Crystal  Space group  System  Method  Remark  Result
α-quartz SiO2  -  Li(i)–Mg(Si) complex, overall spin moment 1 μB when the defect charge is +2, 2 μB when it is +1, metastable arrangement when it is +1  HISS  it has rearranged away from the named sites; the same atoms are lower as another defect; a lower electronic state was found; such values missed their lab check  Franck–Condon shift d_FC in charge state +2, from the geometry of charge state +1 1.99 eV; Franck–Condon shift d_FC in charge state +1, from the geometry of charge state +2 5.46 eV
reaction of Ru(OH)2F3 with H2O to form Ru(OH)3F2 and HF in the gas phase  -  -  transition-state theory with Eckart tunneling on CCSD(T)//ωB97X-D3(BJ)  the same calculation in ωB97M-V missed its lab check on rates; its basis overbinds saddles with such heavy atoms, so the barrier is probably too low  decadic logarithm of the reaction rate constant in cm³ per molecule per second at 100 °C in the high-pressure limit -14.2; decadic logarithm of the reaction rate constant in cm³ per molecule per second at 200 °C in the high-pressure limit -14.1; decadic logarithm of the reaction rate constant in cm³ per molecule per second at 300 °C in the high-pressure limit -14.0; decadic logarithm of the reaction rate constant in cm³ per molecule per second at 400 °C in the high-pressure limit -13.9
AlClI2 adsorbed on Al-terminated NiAl(100)  -  -  detailed balance with unit sticking on RPBE//rev-vdW-DF2  the same calculation in rev-vdW-DF2 missed its lab check on binding energies; some starts fell apart, so it may be short-lived  log₁₀ of the desorption rate coefficient in s⁻¹ at 200 °C -3.9; log₁₀ of the desorption rate coefficient in s⁻¹ at 300 °C -0.2; log₁₀ of the desorption rate coefficient in s⁻¹ at 400 °C 2.3
amorphous In-Ga-Zn oxide (In:Ga:Zn = 10:1:1)  -  O atom (bonded to 3 In; 3.98 Å from the defect) at interstitial H (charge +1; as a hydroxyl; nearest metals In at 2.6 Å, Ga at 2.7 Å, In at 2.7 Å, In at 3.3 Å and In at 3.4 Å)  r2SCAN  such values missed their lab check; a learned potential made the glass; includes a lasting rearrangement of the glass  ¹⁷O quadrupolar coupling constant C_Q 4.47 MHz; asymmetry parameter of the nuclear quadrupole interaction 0.28
amorphous 1:2:1 indium-gallium-zinc oxide  -  O atom (bonded to 1 In, 1 Ga and 2 Zn; to 1 In, 1 Ga and 1 Zn without the defect; 3.98 Å from the defect) at interstitial H (charge +1; as a hydroxyl; nearest metals Ga at 2.5 Å, Ga at 2.5 Å, Zn at 2.9 Å, In at 3.0 Å and In at 3.9 Å)  r2SCAN  such values missed their lab check; a learned potential made the glass  ¹⁷O quadrupolar coupling constant C_Q -2.06 MHz; asymmetry parameter of the nuclear quadrupole interaction 0.63
AlAs  F-43m  (111) surface, 19.7 Å slab, relaxed in the 1×1 cell, cut between atomic planes 2.46 Å apart, with Al outermost on one side and As on the other, on the side cut with As outermost, for the outermost As atom  r2SCAN  may depend on the slab's thickness  outward displacement from the ideal bulk position -0.08 Å; in-plane displacement from the bulk position 0.00 Å; q_Bader -1.60 e; minimum As-Al distance 2.42 Å; atomic magnetic moment 0.32 Bohr magnetons
amorphous form of Ga2O3  -  O atom (bonded to 3 Ga; 3.48 Å from the defect) at an O vacancy (charge 0; the missing O was bonded to 3 Ga; nearest metals Ga at 1.4 Å, Ga at 1.5 Å, Ga at 2.8 Å, Ga at 3.2 Å and Ga at 3.3 Å)  LAK on r2SCAN geometries  such values missed their lab check; a learned potential made the glass  ¹⁷O quadrupolar coupling constant C_Q 4.22 MHz
SO4²⁻ binding to [Mn(H2O)6]³⁺ in water to give [Mn(SO4)(H2O)5]⁺ with release of H2O  -  ligand, in any protonation state: sulfate  r2SCAN-D4/SMD//B3LYP-D4 with 12 explicit outer waters  the same calculation in ωB97M-V/SMD missed its lab check; the method's mean absolute error on like measurements is 2.9 log units  log10 of the stability constant at 25 °C 10.1
Fd-3m Si with [Mn_Si] = 1.5×10²¹ cm⁻³ (3.12% of lattice sites)  -  without spin-orbit coupling, periodic arrangement of neutral dopant atoms, undoped bulk r2SCAN cell dimensions  r2SCAN  not checked against measurements; its carriers are neither clearly free nor bound  ΔE_CBM (doped minus undoped, host cores aligned) 0.110 eV; CBM spectral weight 77 %; Mn character of the CBM 19 %; minority-minus-majority spin splitting of the conduction band minimum (CBM) -0.242 eV
AlN  No. 186  decohesion at a (10-10) layer of silicon atoms substituting for aluminum, wurtzite phase, Si areal density 1.62 nm⁻², i.e. 1 per 4 in-plane primitive cells, no net charge, cleavage between atomic layers separated by 1.79 Å, mixed Al/N termination on each side  PBEsol on rescaled r2SCAN geometries  not checked against measurements  change in the work of rigid separation from the pure host value, per silicon atom -2.18 eV; maximum traction under rigid separation (estimated at the r2SCAN peak-traction opening) 39.5 GPa; relative shift of the maximum traction from the pure-crystal value, estimated at the opening of maximum traction in r2SCAN -6.2 %
α-Al2O3 (0001) (hydroxylated, bridging OH: 15.3 nm⁻²)  -  C atom (in a molecule with no bond to the surface; bonded to H and 2 C; one of 5 alike) of intact adsorbed SiPh(OMe)3, θ = 0.73 nm⁻²  HSE06 ΔSCF on r2SCAN+rVV10 geometries  not checked against measurements  core-level C 1s binding-energy shift (relative to C bonded to H and 2 C in gaseous SiPh(OMe)3, a mean over 5 such atoms) -0.40 eV
C  No. 227  brittle cleavage parallel to the (310) crystallographic plane, atoms of one plane partitioned between the two half-crystals  PBEsol on rescaled r2SCAN geometries  not checked against measurements; may be of another magnetic state; this cut was chosen for its relaxed work, and a flat one may break fewer bonds  unrelaxed work of separation (both surfaces combined) 16.87 J/m2; maximum traction under rigid separation (estimated at the r2SCAN peak-traction opening) 186.1 GPa
reaction Si2H6* → 2 SiH3* on Si-terminated tetragonal WSi2(112) precovered with 14.5 Si per nm²  -  surface cell area 1.24 nm²  harmonic transition-state theory on RPBE//rev-vdW-DF2  the layer rearranges into a lower form than its reference; the search may have missed a lower arrangement of the layer  log10 of the reactive sticking coefficient at 300 °C -15.4
beta-SiC  -  Si(i) defect, 3C polytype, charge +3, spin 1/2, about C3v symmetry, nucleus: C with 4 Si at 1.87 to 1.89 Å, 5.65 Å from the atom with the most spin, mean of 4 alike  HSE06  the cell is far too small for this state  ¹³C isotropic hyperfine parameter a_iso 17.6 MHz; axial component b of the carbon-13 hyperfine tensor (A∥ = a + 2b) 0.02 MHz; local spin population from Voronoi analysis 0.003 electrons; s-orbital spin population in the atom's PAW sphere 0.002 electrons
Rh-on-Rh(111) thermal ALD with (C2H5C5H4)Rh(CO)2 dosed before HCOOH in each cycle  -  doses: 10 Pa for 2 s then 100 Pa for 10 s, with 5 s purges  a mean-field microkinetic model on rev-vdW-DF2 (worse than guessing on published processes)  this model missed its lab check; the model has no sink for the precursor's carbon, so any that stays limits growth; self-limited growth, with solid C favoured  net growth per cycle of rhodium at a deposition temperature of 400 °C 0.66 atoms/nm²
Zr at the Σ13 (510) symmetric tilt grain boundary about [001] in fcc Cu  -  areal solute density 1/0.98 nm⁻²  PBEsol  the same calculation in r2SCAN missed its lab check  segregation energy at the most stable site, relative to a substitutional site in bulk Cu (negative = favorable segregation) -1.83 eV
bare a-HfO2 modified by 2:1 F-for-O replacement (10.0/nm²)  -  recoil ejection of HfF from the surface, single trajectory, E_recoil = 18.36 eV, HfF with its bridging ligands kicked collectively along the outward normal, 3 Hf–O + 2 Hf–F + 1 F–Hf bonds to the surface, Hf depth 3.39 Å below the top atom, cell area 1.19 nm², 0 K  r2SCAN molecular dynamics  may be off, as the trajectory didn't conserve energy well; a learned potential made the glass  ΔE_pot(t = 13.82 fs) 1.97 eV; ΔE_pot(t = 25.42 fs) 4.16 eV; ΔE_pot(t = 41.31 fs) 6.25 eV; ΔE_pot(t = 60.59 fs) 7.38 eV; ΔE_pot(t = 80.94 fs) 8.00 eV; ΔE_pot(t = 102.47 fs) 9.00 eV
bare, unpassivated (110) In0.5Ga0.5As  -  surface In atom (bonded to 3 As, and to N of the adsorbate; 0.4 Å below the adsorbate-free surface's top heavy atom) beside intact adsorbed SiMe2(NMe2)2, θ = 0.69 nm⁻²  r2SCAN ΔSCF on r2SCAN+rVV10 geometries  its lab check passed, but had no case like this; the alloy is an ordered stand-in; its calibration, in a metal, may not carry over  binding energy E_b of the indium 3d5/2 level with respect to the vacuum level of the surface without adsorbates (calibrated to one measured line) 449.13 eV
B on Si's site near the interface of SiO2 on Si0.75Ge0.25(001) strained to Si  -  depth in Si0.75Ge0.25 = 3.5 Å, relative to interface 1  HISS  one site in one model; shallow levels aren't counted  charge state stable throughout the band gap of Si0.75Ge0.25 -1 e
β-Si3N4 (0001) surface holding 6.0 F atoms and 6.0 NH species per nm²  -  Cl atom (bonded to Zr; one of 4 alike) of intact adsorbed ZrCl4, θ = 0.67 nm⁻²  HSE06 ΔSCF on r2SCAN+rVV10 geometries  not checked against measurements  E_B(Cl 2p3/2) − E_B(Cl 2p3/2, Cl bonded to Zr in ZrCl4 gas) -1.40 eV
a-In-Zn-O (cation ratio In:Zn = 1:2)  -  In atom (bonded to 6 O; 3.67 Å from the defect) at an O vacancy holding one H (charge +1; as H on metal; the missing O was bonded to 1 In and 3 Zn; nearest metals Zn at 1.7 Å, In at 1.9 Å, Zn at 2.2 Å, Zn at 2.7 Å and In at 3.3 Å)  LAK on r2SCAN geometries  such values missed their lab check, which had only other elements; a learned potential made the glass; the sign means little, as η is near 1  quadrupole coupling constant C_Q of ¹¹⁵In 105 MHz
hydroxylated wz-ZnO(0001) (5.6 μ-OH nm⁻²)  -  surface O atom (bonded to H and Zn, and to Zn of the adsorbate; donating an H bond to O; 0.6 Å above the adsorbate-free surface's top heavy atom; one of 2 alike) beside reacted ZnEt2 (split into C2H5Zn (on O) and C2H5 (on Zn)), θ = 0.92 nm⁻²  r2SCAN ΔSCF on r2SCAN+rVV10 geometries  its lab check passed, but had no case like this; the slab has an unscreened polarization field; the slab's own field lowers the top's lines by roughly 0.2 eV against the substrate's; other products may be lower  binding energy E_b of the oxygen 1s level with respect to the vacuum level of the surface without adsorbates (calibrated to one measured line) 534.38 eV; O 1s chemical shift referenced to the substrate's own O 1s line 1.10 eV; initial-state part of BE(O 1s) − BE(substrate O 1s) 0.02 eV
GaN  -  Sn(Ga)–Fe(Ga) complex, overall spin moment 5 μB when the defect charge is +1, 4 μB when it is 0, metastable arrangement when it is 0  HSE06  -  (+/0) level relative to the valence band maximum 2.25 eV; (+/0) level's depth below the conduction band minimum 0.96 eV
the reaction CH3I* → CH3* + I* on Ni/Si-terminated NiSi(010) (axes b < a < c)  -  -  r2SCAN+rVV10//rev-vdW-DF2  not checked against measurements  ΔE_r (each adsorbed species calculated separately) -2.09 eV